DFT results

compound  case  method  remark  result
oxygen vacancy near the a-La₂O₃/a-HfO₂ interface  site with 2 Hf and 2 La neighbors in amorphous HfO₂, 0.5 Å away from interface 1  HISS  one site in one model; a lower structure may be missing; the same calculation in HSE06 missed its lab check  transition level above valence band of amorphous La2O3 (+2/+1) 4.07 eV
vacant O site with NH introduced, near the interface of amorphous La₂O₃ on amorphous SiO₂  in the amorphous La₂O₃, 0.5 Å away from interface 1  HISS  one site in one model; one charge is only metastable; the glass itself may hold the carrier; the same calculation in HSE06 missed its lab check  transition level above valence band of amorphous La2O3 (0/-1) 5.61 eV